When an In atom (bonded to 5 O; 3.94 Å from the defect) at interstitial H (charge +1; as a hydroxyl; nearest metals Ga at 2.4 Å, Ga at 2.6 Å, In at 2.7 Å, In at 2.8 Å and Ga at 2.9 Å) in a-InGaZnO<sub>4</sub> cooled at a rate of 270 × 10¹² K/s is calculated with HSE06 on r2SCAN geometries (remark: such values missed their lab check, which had only other elements; a learned potential made the glass), the quadrupole coupling C_Q of ¹¹⁵In is 381 MHz.
When an In atom (bonded to 6 O; 3.76 Å from the defect) at an O vacancy holding one H (charge +1; as H on metal; the missing O was bonded to 1 In and 2 Zn; nearest metals In at 1.8 Å, Zn at 2.1 Å, Zn at 2.7 Å, In at 3.6 Å and In at 3.6 Å) in amorphous In-Zn-O with In:Zn = 5:1 is calculated with HSE06 on r2SCAN geometries (remark: such values missed their lab check, which had only other elements; a learned potential made the glass), the quadrupole coupling C_Q of ¹¹⁵In is -308 MHz.
When an In atom (bonded to 5 O at 2.05 to 2.20 Å) in amorphous In-Ga-Zn oxide (In:Ga:Zn = 2:1:1) (defect-free, quenched sample 7) is calculated with DFT (r2SCAN) (remark: such values missed their lab check, which had only other elements; a learned potential made the glass; the sign means little, as η is near 1), the quadrupole coupling C_Q of ¹¹⁵In is 137 MHz and the field-gradient asymmetry η is 0.91.
When an In atom (bonded to 5 O; 3.74 Å from the defect) at an O vacancy holding one H (charge -1; as H on metal; the missing O was bonded to 2 In and 1 Zn; nearest metals Ga at 1.1 Å, Zn at 1.8 Å, Zn at 2.0 Å, In at 3.3 Å and Zn at 3.4 Å) in amorphous In-Ga-Zn-O (In:Ga:Zn = 3:1:1) is calculated with LAK on r2SCAN geometries (remark: such values missed their lab check, which had only other elements; a learned potential made the glass; it may ionize in a larger cell; metals trap two of the electrons, and in HSE06 such forms are almost never as stable as charge +1), the quadrupole coupling C_Q of ¹¹⁵In is 301 MHz.
We ran HSE06 on r2SCAN geometries on an In atom (bonded to 6 O; 2.66 Å from the defect) at interstitial H (charge +1; as a hydroxyl; nearest metals Ga at 2.4 Å, In at 2.4 Å, In at 2.7 Å, Zn at 2.8 Å and Zn at 3.0 Å) in amorphous In-Ga-Zn-O (In:Ga:Zn = 2:1:2) (remark: such values missed their lab check, which had only other elements; a learned potential made the glass; the sign means little, as η is near 1) and found that its quadrupole coupling C_Q of ¹¹⁵In is -148 MHz.
We ran HSE06 on r2SCAN geometries on an In atom (bonded to 6 O; 2.45 Å from the defect) at interstitial H (charge -1; as H on metal; nearest metals Ga at 1.5 Å, In at 2.3 Å, In at 2.5 Å, In at 3.3 Å and Ga at 3.4 Å) in amorphous In-Ga-O with In:Ga = 3:1 (remark: such values missed their lab check, which had only other elements; a learned potential made the glass; usually not the lowest form at this charge; includes a lasting rearrangement of the glass) and found that its quadrupole coupling C_Q of ¹¹⁵In is -278 MHz.
When an In atom (bonded to 4 O; to 5 O without the defect; 3.55 Å from the defect) at an O vacancy holding two H (charge +2; as one H on metal and a hydroxyl; the missing O was bonded to 1 In and 2 Ga; nearest metals Ga at 1.8 Å, Ga at 1.9 Å, In at 2.4 Å, Ga at 3.4 Å and In at 3.8 Å) in amorphous In-Ga oxide (In:Ga = 1:1) is calculated with HSE06 on r2SCAN geometries (remark: such values missed their lab check, which had only other elements; a learned potential made the glass; the sign means little, as η is near 1), the quadrupole coupling C_Q of ¹¹⁵In is -302 MHz.
We ran DFT (r2SCAN) on an In atom (bonded to 5 O and 1 H; to 5 O without the defect; 1.98 Å from the defect) at interstitial H (charge -1; as H on metal; nearest metals In at 1.9 Å, In at 2.0 Å, Ga at 2.8 Å, Ga at 3.0 Å and In at 3.1 Å) in amorphous In-Ga-Zn-O (In:Ga:Zn = 10:1:1) (remark: such values missed their lab check, which had only other elements; a learned potential made the glass; usually not the lowest form at this charge) and found that its quadrupole coupling C_Q of ¹¹⁵In is 169 MHz and its field-gradient asymmetry η is 0.75.
When an In atom (bonded to 5 O; 3.93 Å from the defect) at an O vacancy (charge 0; the missing O was bonded to 1 In, 1 Ga and 2 Zn; nearest metals Zn at 1.8 Å, Ga at 2.1 Å, In at 2.5 Å, Zn at 2.6 Å and Zn at 2.9 Å) in amorphous In-Ga-Zn oxide (In:Ga:Zn = 1:1:2) is calculated with LAK on r2SCAN geometries (remark: such values missed their lab check, which had only other elements; a learned potential made the glass), the quadrupole coupling C_Q of ¹¹⁵In is -248 MHz.
When an In atom (bonded to 5 O; to 6 O without the defect; 2.21 Å from the defect) at an O vacancy (charge 0; the missing O was bonded to 1 In and 3 Zn; nearest metals Zn at 1.7 Å, Zn at 1.9 Å, In at 2.2 Å, Zn at 2.4 Å and Zn at 3.1 Å) in amorphous In-Zn-O with In:Zn = 1:3 is calculated with DFT (r2SCAN) (remark: such values missed their lab check, which had only other elements; a learned potential made the glass; it may ionize in a larger cell), the quadrupole coupling C_Q of ¹¹⁵In is 219 MHz and the field-gradient asymmetry η is 0.16.
When an In atom (neighbours O at 2.11, 2.11, 2.20, 2.21 and 2.53 Å; H at 1.79 Å; nearest metal Ga at 3.32 Å; 1.79 Å from the defect) at an O vacancy holding one H (charge -1; as H on metal; the missing O was bonded to 3 In; nearest metals In at 1.7 Å, In at 2.1 Å, In at 2.3 Å, Ga at 3.0 Å and Zn at 3.1 Å) in amorphous In-Ga-Zn oxide (In:Ga:Zn = 4:2:3) is calculated with HSE06 on r2SCAN geometries (remark: such values missed their lab check, which had only other elements; a learned potential made the glass; it may ionize in a larger cell; metals trap two of the electrons, and in HSE06 such forms are almost never as stable as charge +1), the quadrupole coupling C_Q of ¹¹⁵In is 315 MHz and the field-gradient asymmetry η is 0.69.
We ran HSE06 on r2SCAN geometries on an In atom (bonded to 5 O at 2.11 to 2.28 Å) in amorphous In-Ga-Zn-O (In:Ga:Zn = 3:1:2) (pristine structure from quench run 4) (remark: such values missed their lab check, which had only other elements; a learned potential made the glass) and found that its quadrupole coupling C_Q of ¹¹⁵In is 102 MHz.
When an In atom (bonded to 5 O; 3.91 Å from the defect) at an O vacancy holding two H (charge 0; as two H on metals; the missing O was bonded to 2 In and 1 Zn; nearest metals Zn at 1.9 Å, In at 2.0 Å, In at 2.1 Å, In at 3.1 Å and In at 3.4 Å) in amorphous In-Zn-O with In:Zn = 1:1 is calculated with DFT (r2SCAN) (remark: such values missed their lab check, which had only other elements; a learned potential made the glass; includes a lasting rearrangement of the glass), the quadrupole coupling C_Q of ¹¹⁵In is -208 MHz and the field-gradient asymmetry η is 0.19.
We ran HSE06 on r2SCAN geometries on an In atom (bonded to 5 O; 3.60 Å from the defect) at interstitial H (charge +1; as a hydroxyl; nearest metals In at 2.6 Å, In at 2.8 Å, In at 2.9 Å, In at 3.2 Å and In at 3.3 Å) in amorphous In<sub>2</sub>O<sub>3</sub> (a-In<sub>2</sub>O<sub>3</sub>) (remark: such values missed their lab check, which had only other elements; a learned potential made the glass) and found that its quadrupole coupling C_Q of ¹¹⁵In is 293 MHz.